Computed values

| Formula | Space group | System | Method | Greatest distance moved by any host atom [angstrom] |
|---|---|---|---|---|
| LiGaSSe | #156 | neutral Ga self-interstitial, 36-atom host supercell | DFT (PBE) | 2.152 |
| anatase HfO2 | - | neutral Hf self-interstitial, 30-atom host supercell | DFT (PBE) | 0.316 |
| InBP2 | #160 | neutral B-on-P antisite (4-fold site), 28-atom host supercell | r2SCAN meta-GGA | 0.251 |
| thortveitite-type In2Si2O7 | - | neutral Cu in an interstitial position, 33-atom host supercell | DFT (PBEsol) | 0.714 |
| wurtzite BP | - | neutral Cu in an interstitial position, 36-atom host supercell | DFT-LDA | 0.078 |
| Cr2CGe MAX phase | #194 | neutral O in an interstitial position, 32-atom host supercell | DFT (PBEsol) | 0.518 |
| barium ruthenium phosphide BaRu2P2 | #139 | neutral B in an interstitial position, 25-atom host supercell | DFT (PBEsol) | 0.120 |
| ordered In0.5Al0.5As0.5Sb0.5 | #160 | neutral H in an interstitial position, 28-atom host supercell | DFT (PBEsol) | 0.336 |
| Li-Ag compound LiAg2 | #164 | neutral O in an interstitial position, 27-atom host supercell | DFT (PBE) | 0.612 |
| nickel platinum silicide Ni3PtSi4 | #6 | neutral C in an interstitial position, 32-atom host supercell | r2SCAN meta-GGA | 0.239 |
| In2SeS | P-6m2 | neutral S interstitial, 32-atom cell | PBE+D3(BJ) | 0.863 |
| GeBi4Te7 | #164 | neutral Te self-interstitial, 36-atom host supercell | rVV10 | 1.085 |
| rock-salt BaS | - | neutral Li in an interstitial position, 32-atom host supercell | DFT (PBE) | 0.259 |
| indium phosphide InP | - | neutral In self-interstitial, 32-atom host supercell | r2SCAN meta-GGA | 0.130 |
| ordered Cd0.5Zn0.5S | #156 | neutral S self-interstitial, 32-atom host supercell | DFT (PBEsol) | 1.132 |
| ordered Zr0.5Ti0.5SSe | #164 | neutral H in an interstitial position, 24-atom host supercell | PBE+D3(BJ) | 0.098 |
| CaMgC4 | Cm | neutral Mg interstitial, 24-atom cell | DFT (PBE) | 0.915 |
| Y2TaNbO8 | P2 | neutral O vacancy (site 2 of 4), 24-atom cell | DFT (PBE) | 0.230 |
| rock-salt PbTe | - | neutral Li in an interstitial position, 32-atom host supercell | DFT (PBEsol) | 0.268 |
| aluminum antimonide AlSb | - | neutral Al self-interstitial, 54-atom host supercell | DFT (PBEsol) | 0.075 |
| monoclinic Ga2O3 | - | neutral O self-interstitial, 30-atom host supercell | r2SCAN meta-GGA | 0.975 |
| tantalum oxide Ta2O5 | #55 | neutral Cu in an interstitial position, 28-atom host supercell | DFT (PBEsol) | 0.111 |
| ordered AlSe0.5S0.5 | #160 | neutral Al self-interstitial, 28-atom host supercell | PBE+D3(BJ) | 2.624 |
| titanium nitride TiN | - | neutral H in an interstitial position, 32-atom host supercell | DFT (PBE) | 0.184 |
| titanium molybdenum nitride TiMoN | #157 | neutral Mo self-interstitial, 27-atom host supercell | DFT (PBE) | 2.018 |
| ZnSb2O4 | #135 | neutral Li in an interstitial position, 28-atom host supercell | r2SCAN meta-GGA | 0.684 |
| Ga6As5Sb | P1 | neutral Cu interstitial, 24-atom cell | DFT (PBEsol) | 0.159 |
| wurtzite ZnSe | - | neutral Zn self-interstitial, 36-atom host supercell | DFT (PBE) | 0.103 |
| MnSe | R-3m | neutral Mn interstitial, 28-atom cell | DFT (PBE) | 0.260 |
| ordered Ge0.625Si0.375 | #156 | neutral Si self-interstitial, 32-atom host supercell | DFT (PBE) | 0.138 |
| CsCl-type CsI | #221 | neutral I self-interstitial, 32-atom host supercell | DFT (PBE) | 0.974 |
| GeSi5C6 | P3m1 | neutral Cu interstitial, 48-atom cell | DFT (PBE) | 0.117 |